rev-vdW-DF2 run on Pt3Cu4Al (R3m) finished: density of states within about 0.4 eV of the Fermi level = 0.556 states/eV per atom
DFT-r2SCAN run on GaCuZr (Imm2, #44), neutral copper antisite on the gallium site, 24-atom cell finished: density of states within about 0.4 eV of the Fermi level = 0.669 states/eV per atom
SOGGA run on Cu2Rb2STe (Amm2, #38), substitutional antimony on the sulfur site, 1 in 6 (remark: doubtful: it includes the strain energy of another functional's geometry) finished: substitution energy = 2.53 eV
BEEF-vdW run on CoRuTa (P6_3/mmc, #194) finished: density of states within about 0.2 eV of the Fermi level = 0.669 states/eV per atom
DFT-PBEsol run on Pt2CaSrSiGe5 (Amm2, #38) finished: density of states within about 0.4 eV of the Fermi level = 0.319 states/eV per atom, energy of mixing from Sr2Pt2SiGe5 and Ca2Pt2SiGe5 in the Amm2 structure = 0.539 meV/atom
DFT-HSE06 run on PdAu3 (P63/mmc) (remark: doubtful) finished: density of states within about 0.4 eV of the Fermi level = 0.256 states/eV per atom
WC run on Sn2Pb3S3Se2(110) (I4mm, #107), 11.8 Å film (remark: doubtful: it includes the strain energy of another functional's geometry) finished: surface energy = 0.31 J/m²
vdW-DF2 run on Ga3B2P3Sb2(11-20) (R3m, #160), 5.6 Å film finished: ionization energy = 5.18 eV
DFT-PBEsol run on SnInAu2Ba(110) (P4/nmm, #129), 4.9 Å film finished: surface energy = 0.67 J/m²
vdW-DF-cx run on AlGaMg6 (P4/mmm, #123) (remark: doubtful) finished: density of states within about 0.4 eV of the Fermi level = 0.379 states/eV per atom
HISS run on SnRuCa(100) (P4/nmm, #129), 9.0 Å film finished: density of states within about 0.2 eV of the Fermi level = 0.271 states/eV per atom
MACE-MPA-0 (machine-learned potential) run on TaLiNa2S4 (P-42m, #111), substitutional tungsten on the tantalum site, 1 in 4 finished: substitution energy = 2.35 eV
rVV10 run on ZnLiCl3 (Cmc2_1, #36), 2D sheet, 3 layers finished: hole mass (harmonic mean over directions) = 4.786 m_e
DFT-HSE06 run on SnNb5(100) (Cmmm, #65), 6.9 Å film finished: work function = 4.71 eV
DFT-PBEsol run on Al6GaYN8 (P-42m, #111), neutral aluminum vacancy defect (site 2 of 3), 32-atom cell finished: net spin moment of the cell = 3 μB, largest spin moment on one atom = 0.427 μB
SevenNet-l3i5 (machine-learned potential) run on BiPt2SbAs2 (P2_1, #4) finished: volume = 21.7 Å³ per atom
MACE-MPA-0 (machine-learned potential) run on In4NPAs2 (Pm, #6), substitutional antimony on the phosphorus site, 1 in 4 finished: substitution energy = 0.74 eV
DFT-HSE06 run on TaSc2Ba3O9 (P-3m1, #164), neutral scandium antisite on the barium site (site 1 of 2), 30-atom cell, from the pure elements (remark: doubtful: it includes the strain energy of another functional's geometry) finished: formation energy = -2.90 eV
DFT-HSE06 run on YLi2RbCl6(11-20) (R-3, #148), 6.5 Å film finished: ionization energy = 7.93 eV
MACE-MPA-0 (machine-learned potential) run on SnMnTl2Te4 (I-42m, #121) (remark: not the ground state) finished: formation energy = -0.27 eV per atom
DFT-HSE06 run on germanium(IV) sulfide (GeS2) (I-42d, #122), substitutional tungsten on the germanium site, 1 in 10 finished: theoretical widest gap near the Fermi level = 1.613 eV, theoretical gap between filled and empty levels = 1.436 eV; vs measured: undoped GeS2 (phase not stated): band gap = 3.4 eV
DFT-PBEsol run on Ga4Pt5Ba2 (Fmmm, #69) finished: density of states within about 0.4 eV of the Fermi level = 0.374 states/eV per atom
rMS-RPBEl run on Pd8Mg6SbAs (P2/m, #10) finished: density of states within about 0.4 eV of the Fermi level = 0.342 states/eV per atom
DFT-HSE06 run on Cs2U2HfTiTe10 (P2/m) finished: theoretical band gap = 0.00 eV